First-principles data

Calculations on a nanosheet of Bi3SbTe6 in Cm (2 layers) with PBE+D3(BJ) (remark: doubtful) yield an electron affinity of 4.42 eV. With PBE+D3(BJ), we obtain for ordered W0.25Mo0.75S1.5Te0.5 in Pm a mean distance from S to its 3 nearest neighbours of 2.408 Å. Calculations on a (010)-oriented ferroelectric orthorhombic HfO2 surface (10.1 Å film) with LDA yield an ionization energy of 7.48 eV. Calculations on ordered Cd0.125Hg0.25Zn0.625S in Pm with Stillinger-Weber (force field) yield a bulk modulus of 85 GPa. Calculations on TaVC in P3m1 with WC yield a density of states within about 0.2 eV of the Fermi level of 0.377 states/eV per atom. With rev-vdW-DF2, we obtain for the (110) surface of chalcopyrite CuGaSe2 in I-42d (4.0 Å film) an ionization energy of 5.66 eV. With PBEsol, we obtain for ordered Cd0.5Hg0.5Te in P-4m2 a lattice constant a of 4.607 Å and a lattice constant c of 6.490 Å. With MACE-MPA-0+D3(BJ) (machine-learned potential), we obtain for a neutral vacancy on the Se sublattice (site 3 of 3) in ordered MoSe1.5Te0.5 in P3m1 (24-atom cell, from the pure elements) a formation energy of 3.08 eV. With vdW-DF, we obtain for neutral interstitial H in Li4Sr in P63/mmc (30-atom cell) a density of states within about 0.4 eV of the Fermi level of 0.584 states/eV per atom. Calculations on a sheet of MoReS2Se2 in Cm (2 layers) with PBEsol (remark: doubtful) yield a work function of 4.23 eV. With LDA, we obtain for substitutional Ta on the Hf site in HfPtSi in Pnma (1 in 8) (remark: doubtful: it includes the strain energy of another functional's geometry) a substitution energy of 1.22 eV. Calculations on substitutional Zn on the Ga site (next to 1 As and 3 Sb) in ordered Ga0.4Al0.6As0.8Sb0.2 in Cm (1 in 6) with PBEsol (remark: doubtful) yield a substitution energy of 0.28 eV.